Simulation summary

- As1 Se2 [C2/m, #12]: rVV10 (remark: without LO-TO splitting) highest-frequency Γ mode without LO–TO splitting 253 cm^-1
- Ca1 Sc2 Te3 [P$\bar{3}$m1, #164]: DFT (PBEsol) (remark: without LO-TO splitting) highest-frequency Γ mode without LO–TO splitting 220 cm^-1
- In1 Lu1 Zn1 [P$\bar{6}$2m, #189]: SevenNet-l3i5 (machine-learned potential) (remark: without LO-TO splitting) highest-frequency Γ mode without LO–TO splitting 160 cm^-1
- Hf1 Se6 Sn1 Zr1 [P312, #149]: rVV10 (remark: without LO-TO splitting) highest-frequency Γ mode without LO–TO splitting 218 cm^-1
- Al3 Nb1 Rh2 [P4/mmm, #123], (001) in-plane biaxial strain of -1%: DFT (PBEsol) (remark: without LO-TO splitting) highest-frequency Γ mode without LO–TO splitting 400 cm^-1
- Al1 In1 N4 Sc2 [Cmmm, #65]: SevenNet-0 (machine-learned potential) (remark: without LO-TO splitting) highest-frequency Γ mode without LO–TO splitting 693 cm^-1
- Ba1 Br2 O4 [Ccce, #68]: r2SCAN+D3(BJ) (remark: without LO-TO splitting) highest-frequency Γ mode without LO–TO splitting 749 cm^-1
- Sr2CoO3 [Immm]: DFT (PBEsol) (remark: without LO-TO splitting) highest-frequency Γ mode without LO–TO splitting 619 cm^-1
- Cr1 Cu2 S4 [I$\bar{4}$2m, #121], pressure: 4 GPa: r2SCAN+rVV10 (remark: without LO-TO splitting) highest-frequency Γ mode without LO–TO splitting 489 cm^-1
- Ge1 I3 Tl1 [R$\bar{3}$, #148]: r2SCAN meta-GGA (remark: without LO-TO splitting) highest-frequency Γ mode without LO–TO splitting 168 cm^-1
- Ga1 Nb1 O4 [F$\bar{4}$3m, #216]: DFT (PBEsol) (remark: without LO-TO splitting) highest-frequency Γ mode without LO–TO splitting 1013 cm^-1
- Ba1 S6 Ta2 [P$\bar{3}$1m, #162]: DFT (PBEsol) (remark: without LO-TO splitting) highest-frequency Γ mode without LO–TO splitting 394 cm^-1